Calculated properties

ordered Cs0.25K0.75Cl (space group Cmmm), +1.5% biaxial strain in the (010) plane by PET-OMAD-S (machine-learned potential) => atomic volume 34.0 Å3/atom
Cr2In (space group I4/mmm) by vdW-DF3-opt1 => density of electronic states g(E) within roughly 0.2 eV on either side of the Fermi level 0.892 states/eV per atom, ⟨v_F⟩ 2.937 10⁵ m/s
InVO2 (space group R-3m) by HSE03 (remark: without LO-TO splitting) => highest optical phonon frequency at Γ 611 cm-1
HgCd3S2Te2 (space group P3m1) by Stillinger-Weber (force field) => Voigt–Reuss–Hill shear modulus 23.58 GPa, isotropic Young's modulus in the Voigt–Reuss–Hill (VRH) scheme 60.87 GPa, stiffness matrix element C11 76.18 GPa, stiffness matrix element C12 31.48 GPa, stiffness matrix element C13 32.35 GPa, stiffness matrix element C33 92.92 GPa
MoB (space group I41/amd) by hybrid DFT (HSE06) => computed band gap 0.00 eV; vs observed: band gap = 0 eV (α, metallic, no gap)
Ti2MoIr (space group Fm-3m) by PET-OMAD-S (machine-learned potential) => Voigt–Reuss–Hill shear modulus 83.35 GPa, isotropic Young's modulus in the Voigt–Reuss–Hill (VRH) scheme 219.7 GPa, stiffness matrix element C11 344.7 GPa, stiffness matrix element C12 129.6 GPa, stiffness matrix element C44 70.22 GPa, Poisson's ratio ν_H in the Hill approximation 0.318
In3AlAs2Sb2 (space group Pmm2), +3% uniaxial strain along [010], other dimensions held by DFT-LDA => strain energy 7.584 meV atom⁻¹, uniaxial stress (tension positive) 2.730 GPa
Zn2BC2 (space group I4/mmm) by HSE12 => bulk modulus B_0 136 GPa
VTeCl (space group C2/m) by rVV10 => mass per unit volume 5.235 g/cc, average nearest-neighbour interatomic distance 2.548 Å, unit-cell edge length a 14.22 Å, b-axis length 3.334 Å, c-axis lattice parameter 5.975 Å, lattice parameter β (conventional cell) 106.6 °
AgGaS2 (silver gallium sulfide) (space group R-3m) by DFT (r2SCAN) => energy per atom referenced to the P3m1 structure 3.83 meV atom⁻¹
Hf4SnS6Se4 (space group P3m1) by HSEsol => computed band gap 1.17 eV
Ag2HgSnS3Se (space group Cm), -2% uniaxial strain along [010] by DFT (r2SCAN) => lowest optical phonon frequency at Γ (imaginary shown as negative) 20.64 cm-1
Rh3In (space group I4/mmm) by r²SCAN+rVV10 => atomic volume 15.0 Å3/atom
TaW3V4Ge4 (space group I4mm) by MACE-MPA-0 (machine-learned potential) => atomic volume 14.5 Å3/atom
HfV3P2 (space group I4mm), -1.5% biaxial strain in the (110) plane by HISS => density of electronic states g(E) within roughly 0.2 eV on either side of the Fermi level 0.398 states/eV per atom, strain energy 10.54 meV atom⁻¹, mean in-plane stress σ_∥ (positive = tensile) -8.551 GPa
In2GaB6 (space group R-3m) by DFT (PBEsol) => atomic volume 10.8 Å3/atom
Mn2IrB2 (space group Cmmm) by PET-OMat-S (machine-learned potential) => bulk modulus B_0 203 GPa
CoNi3Ga4Ge4 (space group I-42m), -3.6% uniaxial strain along [110] by PET-OMat-S (machine-learned potential) (remark: without LO-TO splitting) => highest optical phonon frequency at Γ 262 cm-1
CsAg2TlCl4 (space group P2/m), on the lattice of CsK2TlCl4 by DFT (PBEsol) (remark: without LO-TO splitting) => highest optical phonon frequency at Γ 288 cm-1
NiPt2Ag3Bi6 (space group R-3) by DFT (PBEsol) => aggregate compressional wave velocity V_P 3.138 km/s, transverse wave speed c_T in a polycrystalline solid 1.422 km/s, Debye temperature from elastic constants 167.2 K
ordered Mg0.5Zn0.5Se (space group R-3m), -3.6% biaxial strain in the (10-10) plane by DFT (PBEsol) => strain energy 24.27 meV atom⁻¹, mean in-plane stress σ_∥ (positive = tensile) -5.699 GPa
Ag2AuTlTiS4 (space group P-42m) by DFT-LDA => computed E_g (direct) 1.638 eV
HfNiCu (space group I4mm) by DFT (PBEsol) => density of electronic states g(E) within roughly 0.2 eV on either side of the Fermi level 0.396 states/eV per atom, ⟨v_F⟩ 4.794 10⁵ m/s, Voigt–Reuss–Hill shear modulus 63.99 GPa, isotropic Young's modulus in the Voigt–Reuss–Hill (VRH) scheme 170.0 GPa, stiffness matrix element C11 210.8 GPa, stiffness matrix element C12 151.2 GPa
chalcopyrite CuAlS2 (space group I-42d), at 4 GPa by hybrid DFT (HSE06) => computed band gap 3.06 eV; vs observed: CuAlS2 (I-42d) at ambient pressure: band gap = 3.4 eV
K2TlInCl8 (space group I-4) by hybrid DFT (HSE06) (remark: doubtful: it includes the strain energy of another functional's geometry) => mixing energy relative to KTlCl4 and KInCl4 in the I41/a structure 0.098 meV atom⁻¹
Sc6InN7 (space group R-3) by DFT (PBEsol) => stiffness matrix element C13 100.3 GPa, stiffness matrix element C33 421.6 GPa, stiffness matrix element C44 141.5 GPa, Poisson's ratio ν_H in the Hill approximation 0.211, aggregate compressional wave velocity V_P 8.962 km/s, transverse wave speed c_T in a polycrystalline solid 5.423 km/s
PtCuZn (space group I4mm) by DFT-LDA => ΔH_f -0.30 eV per atom
VAu7 (space group Fm-3m) by HISS => lowest optical phonon frequency at Γ (imaginary shown as negative) 53.19 cm-1
MgZn5S2Se4 (space group Cm), -1.5% uniaxial strain along [001] by DFT (r2SCAN) (remark: without LO-TO splitting) => highest optical phonon frequency at Γ 354 cm-1
PbGeO4 (space group Pnc2) by DFT (PBEsol) => bulk modulus B_0 148 GPa
Li4SrSb2 (space group R-3m) by DFT (PBEsol) (remark: without LO-TO splitting) => highest optical phonon frequency at Γ 391 cm-1
AgIn3As2Se2 (space group P-4m2) by r²SCAN+D3(BJ)-ATM => atomic volume 28.0 Å3/atom